Simulation summary

reaction AlH2(N(CH3)3)* → AlH(N(CH3)3)* + H* on Al/Cu-terminated η2-CuAl(001) (axes b < c < a) by r²SCAN+rVV10//rev-vdW-DF2 (remark: this method puts whole depositions too far uphill) -> reaction energy at infinite separation of the adsorbed species 0.28 eV
m-HfO₂ (1̄11) slab in vacuum (P21/c, 6 cation layers), with 2 H2O taken up on each face, doped with 1 Ti for Hf per 44 Å² cell, dopants in the middle layers by r²SCAN+rVV10 (remark: not checked against measurements) -> average bond-vector distortion on doping, cation layer 1 from the surface, two-face average 0.01 Å, average bond-vector distortion on doping, cation layer 2 from the surface, two-face average 0.02 Å, average bond-vector distortion on doping, cation layer 3 from the surface, two-face average 0.06 Å
amorphous oxide with a metal composition of In:Ga:Zn = 1:4:1, Ga atom (neighbours O at 1.83, 1.85 and 1.86 Å; H at 1.71 Å; nearest metal In at 3.04 Å; 1.71 Å from the defect) at an O vacancy holding one H (charge +1; as H on metal; the missing O was bonded to 2 Ga and 1 Zn; nearest metals Ga at 1.9 Å, Ga at 1.9 Å, Zn at 2.3 Å, Zn at 3.6 Å and Zn at 3.7 Å) by LAK on r²SCAN geometries (remark: such values missed their lab check; a learned potential made the glass) -> C_Q(⁷¹Ga) 12.5 MHz, η (EFG) 0.74
hydroxylated (0001) slab of wurtzite ZnO (bridging OH: 5.6 nm⁻²), surface Zn atom (bonded to 3 O, and to O of the adsorbate; 1.3 Å below the adsorbate-free surface's top heavy atom) beside the adsorbed product of the step O-ZnEt* + H2O2 → O-Zn(OEt)* + H2O (earlier: ZnEt2 binds at O-H and loses Et as C2H6), coverage 0.92 per nm² by r²SCAN ΔSCF on r²SCAN+rVV10 geometries (remark: its lab check passed, but had no case like this; the slab has an unscreened polarization field; the slab's own field lowers the top's lines by roughly 0.2 eV against the substrate's; the product may have lower forms) -> Zn 2p3/2 chemical shift referenced to the substrate's own Zn 2p3/2 line 0.20 eV, initial-state component of the Zn 2p3/2 binding energy shift with respect to the substrate line 0.08 eV
Mg_In point defect close to the interface of amorphous HfO₂ on amorphous In₃GaZn₂O₈, 1.1 Å into the amorphous In3GaZn2O8 from interface 2, at a site bonded to 6 O, Fermi level at the VBM of amorphous In3GaZn2O8, against hcp Mg and tetragonal In by HSE06 (remark: one site in one model; not converged with the cell's size; a hybrid's energy for a metal is a doubtful reference; not checked against measurements) -> formation energy, charge state +1 -2.32 eV, formation energy, charge state 0 -0.56 eV
GaAlAs₂ (P-4m2) at a substitutional Be doping level of 1.4×10²¹/cm³ (12.5% of Al positions), ordered alloy, periodic array of neutral dopants, at the undoped r2SCAN lattice, no spin-orbit coupling by LAK on r²SCAN geometries (remark: not checked against measurements) -> EV − EF (undoped host with the same number of holes in jellium) 0.284 eV
hydrogen interstitial (H_i) in amorphous In-Zn oxide with In:Zn = 1:3 by HISS (remark: a learned potential made the glass; not checked against measurements) -> standard deviation over sites of the lowest single-hop barrier for proton transfer to another O, charge +1 0.22 eV
L10 TiAl(101) / 7 atomic planes of N-terminated rock-salt TiN(111) / L10 TiAl(101) junction, listed from the bottom up, matched at 2:4:2 surface cells, strained by up to 4%, close-packed rows parallel, the two leads aligned by r²SCAN (remark: this method missed its lab check; an idealized interface) -> work of adhesion at the upper TiN/TiAl interface 5.80 J m-2
the reaction PF2* → PF* + F* on Al-terminated NiAl(100) by r²SCAN+rVV10//rev-vdW-DF2 (remark: the same calculation in rev-vdW-DF2 missed its lab check; an adsorbate has partly split; further bonds break past the saddle) -> activation barrier relative to the adsorbed reactant 0.05 eV
COOH on CO/Ir(111) at a precoverage of 7.8 CO/nm², 1.03 nm² cell by optB88-vdW//rev-vdW-DF2 (remark: the same calculation in rev-vdW-DF2 missed its lab check on clean surfaces; the layer rearranges into a higher form than its reference, and a lower one may exist) -> ΔEf (vs. H₂O(g), CH₄(g), H₂(g)) 1.46 eV, adsorption energy penalty vs. the clean surface (positive = weaker binding) 0.48 eV
GaP (F-43m), Si on P's site at the P core of the Lomer edge dislocation, Burgers vector 1/2⟨110⟩, line along ⟨110⟩, glide plane (001), core structure: 5/7 ring, one defect per 15.4 Å of line by r²SCAN (remark: the crystal between the cell's cores is strongly sheared) -> shortest bond length of Si at the dislocation core in the -1 charge state 2.29 Å, net atomic charge of Si at the dislocation core from Löwdin population analysis, charge state -1 0.04 e, separation between the most favourable binding site and the centre of the dislocation core in charge state -1 1.5 Å, Voronoi excess volume, before segregation, of its most favourable core site at charge -1 0.9 %
an O vacancy near the interface of GeO2 on Ge(001), 5.1 Å into the amorphous GeO2 from interface 2, total charge 0, reaction: Ge-Ge + HF → Ge-F + H-Ge by HISS (remark: one path at one site in one model; may include a change elsewhere in the stack; not checked against measurements) -> ΔE‡ (forward) 1.16 eV, backward barrier 2.34 eV, energy of reaction (final minus initial state) -1.18 eV
oxidation of the Ge-Ge bond of cluster-model germanium, Ge(OH)₃-GeH₃, by H₂O₂ with added F⁻ in water, 3 further explicit waters, etchant at 1 mol/L, its parts already together, multistep oxidation by PBE0-D3(BJ)/SMD//B3LYP-D4 (remark: this method missed its lab check; the change with temperature is unreliable; ωB97M-V's barriers for Ge and SiGe are far above those from measured etch rates) -> log₁₀(k_TST/s⁻¹) per bond (80 °C, [preassociated etchant] = 1 M) -3.4
nitrogen solute at the Σ11[11̄0](113) symmetrical tilt grain boundary in face-centered cubic silver, one solute atom per 0.70 nm² by PBEsol (remark: the same calculation in r2SCAN missed its lab check) -> E_seg,min (from a bulk Ag interstitial site, negative if bound) -0.48 eV
the gas-phase dissociative ionization e⁻ + InMe(SMe) → InMe + SMe⁺ (rearranged) + 2 e⁻ by B2GP-PLYP-D3(BJ)//ωB97X-D3(BJ) (remark: not checked against measurements) -> thermodynamic threshold energy at 0 K 9.45 eV
amorphous Ga-Zn-O with Ga:Zn = 1:1, Ga atom (bonded to 6 O; 2.73 Å from the defect) at interstitial H (charge +1; as a hydroxyl; nearest metals Ga at 2.3 Å, Ga at 2.3 Å, Zn at 2.4 Å, Ga at 2.7 Å and Zn at 3.0 Å) by HSE06 on r²SCAN geometries (remark: such values missed their lab check; a learned potential made the glass; includes a lasting rearrangement of the glass) -> C_Q(⁷¹Ga) 10.2 MHz